Simulation summary

Ba5ZrN4F2 (space group Amm2); HSE06 + SOC; a-axis Seebeck coefficient α$_a$ (undoped, T = 900 K) -858 uV/K; b-axis Seebeck coefficient α$_b$ (undoped, T = 900 K) -436 uV/K; undoped c-axis Seebeck coefficient at 900 K 18 uV/K
triclinic In$_5$SnSb$_3$Te (space group P1, no. 1); r²SCAN + SOC (remark: The undoped crystal's own electrons and holes change the coefficient by 10 μV/K or more up to 10¹⁹ per cm³ at 300 K, up to 10¹⁹ at 600 K and up to 10²⁰ at 900 K, and the second set's often at heavier doping and lower temperature too. Those values, of which some even have their sign reversed, hang on the gap, and on giving electrons and holes the same relaxation time. r2SCAN usually makes a gap too narrow. HSE06 gives these bands a gap of 0.12 eV); undoped Seebeck coefficient along the third-best conducting direction at 300 K -81 uV/K; undoped Seebeck coefficient along the third-best conducting direction at 600 K -66 uV/K; undoped Seebeck coefficient along the third-best conducting direction at 900 K -80 uV/K
tetragonal Zn$_2$OSe (space group I$\bar{4}$2d, no. 122); r²SCAN + SOC (remark: The undoped crystal's own electrons and holes change the coefficient by 10 μV/K or more up to 10¹⁸ per cm³ at 900 K, and the second set's often at heavier doping and lower temperature too. Those values hang on the gap, and on giving electrons and holes the same relaxation time. r2SCAN usually makes a gap too narrow. HSE06 gives these bands a gap of 1.80 eV); intrinsic Seebeck coefficient at 900 K -524 uV/K
Cd2OTe (space group I-42d); HSE06 + SOC; intrinsic Seebeck coefficient at 300 K -568 uV/K; intrinsic Seebeck coefficient at 600 K -265 uV/K; intrinsic Seebeck coefficient at 900 K -180 uV/K
rhombohedral ScIr$_3$Si$_7$ (space group R$\bar{3}$c, no. 167); r²SCAN + SOC (remark: The undoped crystal's own electrons and holes change the coefficient by 10 μV/K or more up to 10²⁰ per cm³ at 300 K, up to 10²⁰ at 600 K and up to 10²⁰ at 900 K, and the second set's often at heavier doping and lower temperature too. Those values, of which some even have their sign reversed, hang on the overlap, and on giving electrons and holes the same relaxation time. HSE06 gives these bands no gap); a-axis Seebeck coefficient α$_a$ (undoped, T = 300 K) -51 uV/K; a-axis Seebeck coefficient α$_a$ (undoped, T = 600 K) -51 uV/K; a-axis Seebeck coefficient α$_a$ (undoped, T = 900 K) -24 uV/K; undoped c-axis Seebeck coefficient at 300 K -16 uV/K; undoped c-axis Seebeck coefficient at 600 K -12 uV/K; undoped c-axis Seebeck coefficient at 900 K -3 uV/K
B32 LiGa; r²SCAN + SOC (remark: The undoped crystal's own electrons and holes change the coefficient by 10 μV/K or more up to 10²⁰ per cm³ at 300 K, up to 10²⁰ at 600 K and up to 10²⁰ at 900 K, and the second set's often at heavier doping and lower temperature too. Those values, of which some even have their sign reversed, hang on the overlap, and on giving electrons and holes the same relaxation time. r2SCAN can close a real gap. HSE06 gives these bands no gap); intrinsic Seebeck coefficient at 300 K -10 uV/K; intrinsic Seebeck coefficient at 600 K -10 uV/K; intrinsic Seebeck coefficient at 900 K -11 uV/K
cubic TiRuRhGa (space group F$\bar{4}$3m, no. 216); r²SCAN + SOC (remark: The undoped crystal's own electrons and holes change the coefficient by 10 μV/K or more up to 10²⁰ per cm³ at 300 K, up to 10²⁰ at 600 K and up to 10²⁰ at 900 K, and the second set's often at heavier doping and lower temperature too. Those values, of which some even have their sign reversed, hang on the overlap, and on giving electrons and holes the same relaxation time. HSE06 gives these bands a gap of 0.09 eV); intrinsic Seebeck coefficient at 300 K -39 uV/K; intrinsic Seebeck coefficient at 600 K -25 uV/K; intrinsic Seebeck coefficient at 900 K -9 uV/K
orthorhombic Cu$_2$HgSnSe$_4$ (space group Pmn2$_1$, no. 31); r²SCAN + SOC (remark: The undoped crystal's own electrons and holes change the coefficient by 10 μV/K or more up to 10¹⁹ per cm³ at 300 K, up to 10²⁰ at 600 K and up to 10²⁰ at 900 K, and the second set's often at heavier doping and lower temperature too. Those values, of which some even have their sign reversed, hang on the gap, and on giving electrons and holes the same relaxation time. r2SCAN can close a real gap); undoped c-axis Seebeck coefficient at 300 K -88 uV/K; undoped c-axis Seebeck coefficient at 600 K -76 uV/K; undoped c-axis Seebeck coefficient at 900 K -60 uV/K
Ag2ZnSnTeS3 (space group #8); HSE06 + SOC; Seebeck coefficient along the maximum-conductivity direction at zero doping and T = 600 K -51 uV/K; Seebeck coefficient along the maximum-conductivity direction at zero doping and T = 900 K 0 uV/K; intrinsic S at T = 600 K along the principal axis with the second-largest σ -770 uV/K; intrinsic S at T = 900 K along the principal axis with the second-largest σ -533 uV/K; undoped Seebeck coefficient along the third-best conducting direction at 600 K -649 uV/K; undoped Seebeck coefficient along the third-best conducting direction at 900 K -457 uV/K
NbPtGa (space group F-43m); r²SCAN + SOC (remark: The undoped crystal's own electrons and holes change the coefficient by 10 μV/K or more up to 10¹⁸ per cm³ at 600 K and up to 10¹⁹ at 900 K, and the second set's often at heavier doping and lower temperature too. Those values hang on the gap, and on giving electrons and holes the same relaxation time. HSE06 gives these bands a gap of 0.92 eV); intrinsic Seebeck coefficient at 300 K -210 uV/K; intrinsic Seebeck coefficient at 600 K -103 uV/K; intrinsic Seebeck coefficient at 900 K -49 uV/K
monoclinic Cu$_2$In$_2$Se$_3$S (space group C2, no. 5); r²SCAN + SOC (remark: The undoped crystal's own electrons and holes change the coefficient by 10 μV/K or more up to 10¹⁸ per cm³ at 300 K, up to 10¹⁹ at 600 K and up to 10²⁰ at 900 K, and the second set's often at heavier doping and lower temperature too. Those values, of which some even have their sign reversed, hang on the gap, and on giving electrons and holes the same relaxation time. r2SCAN usually makes a gap too narrow. HSE06 gives these bands a gap of 0.85 eV); Seebeck coefficient along the maximum-conductivity direction at zero doping and T = 300 K -186 uV/K; Seebeck coefficient along the maximum-conductivity direction at zero doping and T = 600 K -105 uV/K; Seebeck coefficient along the maximum-conductivity direction at zero doping and T = 900 K -82 uV/K; intrinsic S at T = 300 K along the principal axis with the second-largest σ -185 uV/K; intrinsic S at T = 600 K along the principal axis with the second-largest σ -104 uV/K; intrinsic S at T = 900 K along the principal axis with the second-largest σ -80 uV/K
Ge2TeSe (space group R3m); HSE06 + SOC; a-axis Seebeck coefficient α$_a$ (undoped, T = 300 K) -45 uV/K; a-axis Seebeck coefficient α$_a$ (undoped, T = 600 K) -63 uV/K; a-axis Seebeck coefficient α$_a$ (undoped, T = 900 K) -70 uV/K; undoped c-axis Seebeck coefficient at 300 K -324 uV/K; undoped c-axis Seebeck coefficient at 600 K -222 uV/K; undoped c-axis Seebeck coefficient at 900 K -183 uV/K
tetragonal TlInSe2 (space group I4/mcm); r²SCAN + SOC (remark: The undoped crystal's own electrons and holes change the coefficient by 10 μV/K or more up to 10¹⁸ per cm³ at 900 K, and the second set's often at heavier doping and lower temperature too. Those values hang on the gap, and on giving electrons and holes the same relaxation time. r2SCAN usually makes a gap too narrow. HSE06 gives these bands a gap of 0.89 eV); intrinsic Seebeck coefficient at 600 K -20 uV/K; intrinsic Seebeck coefficient at 900 K -41 uV/K
monoclinic Hg$_2$CdSe$_3$ (space group Cc, no. 9); r²SCAN + SOC (remark: The undoped crystal's own electrons and holes change the coefficient by 10 μV/K or more up to 10¹⁹ per cm³ at 300 K, up to 10²⁰ at 600 K and up to 10²⁰ at 900 K, and the second set's often at heavier doping and lower temperature too. Those values, of which some even have their sign reversed, hang on the gap, and on giving electrons and holes the same relaxation time. r2SCAN can close a real gap); undoped Seebeck coefficient along the third-best conducting direction at 300 K -72 uV/K; undoped Seebeck coefficient along the third-best conducting direction at 600 K -66 uV/K; undoped Seebeck coefficient along the third-best conducting direction at 900 K -59 uV/K
orthorhombic Sb$_2$TeS$_5$ (space group Cmcm, no. 63); r²SCAN + SOC (remark: The undoped crystal's own electrons and holes change the coefficient by 10 μV/K or more up to 10¹⁹ per cm³ at 600 K and up to 10²⁰ at 900 K, and the second set's often at heavier doping and lower temperature too. Those values, of which some even have their sign reversed, hang on the gap, and on giving electrons and holes the same relaxation time. r2SCAN usually makes a gap too narrow. HSE06 gives these bands a gap of 0.65 eV); intrinsic Seebeck coefficient at 300 K -413 uV/K; intrinsic Seebeck coefficient at 600 K -266 uV/K; intrinsic Seebeck coefficient at 900 K -218 uV/K
orthorhombic strontium plumbate; r²SCAN + SOC (remark: The undoped crystal's own electrons and holes change the coefficient by 10 μV/K or more up to 10¹⁹ per cm³ at 900 K, and the second set's often at heavier doping and lower temperature too. Those values hang on the gap, and on giving electrons and holes the same relaxation time. r2SCAN usually makes a gap too narrow. HSE06 gives these bands a gap of 1.36 eV); a-axis Seebeck coefficient α$_a$ (undoped, T = 600 K) -342 uV/K; a-axis Seebeck coefficient α$_a$ (undoped, T = 900 K) -319 uV/K; b-axis Seebeck coefficient α$_b$ (undoped, T = 600 K) -391 uV/K; b-axis Seebeck coefficient α$_b$ (undoped, T = 900 K) -334 uV/K; undoped c-axis Seebeck coefficient at 600 K -292 uV/K; undoped c-axis Seebeck coefficient at 900 K -290 uV/K